Calculations on chalcopyrite MgSnSb$_2$ with DFT (r2SCAN) yield a lowest antisite pair formation energy of 0.66 eV. Calculations on the calcium hafnium antimonide CaHfSb$_2$ (space group No. 166) with DFT (r2SCAN) yield a lowest antisite pair formation energy of 1.15 eV. Calculations on strontium selenogallate (space group No. 66) with DFT (r2SCAN) (remark: another defect is cheaper) yield a lowest antisite pair formation energy of 4.11 eV. With DFT (r2SCAN), we obtain for B2 YRh (elements: metals) a lowest antisite pair formation energy of 3.88 eV. Calculations on famatinite-type Cu$_3$AsSe$_4$ with DFT (r2SCAN) yield a lowest antisite pair formation energy of 1.18 eV. With DFT (r2SCAN), we obtain for intermetallic Fe$_7$Pt (space group No. 229) a lowest antisite pair formation energy of -0.05 eV. With r²SCAN+rVV10, we obtain for CuBe2GaSe4 (space group I-42m) a lowest antisite pair formation energy of 0.20 eV. Calculations on intermetallic Y$_6$MnBi$_2$ (space group No. 189) with DFT (r2SCAN) yield a lowest antisite pair formation energy of 1.62 eV. With DFT (r2SCAN), we obtain for the iron nickel boride Fe$_3$Ni$_3$B$_2$ (space group No. 4) a lowest antisite pair formation energy of -0.17 eV. Calculations on intermetallic NiRhAl (space group No. 164) with DFT (r2SCAN) yield a lowest antisite pair formation energy of -0.08 eV. With DFT (r2SCAN), we obtain for Zr2Ge (space group P-62m) a lowest antisite pair formation energy of 3.91 eV. Calculations on the yttrium iridium silicide YIrSi (space group No. 198) with DFT (r2SCAN) yield a lowest antisite pair formation energy of 2.77 eV.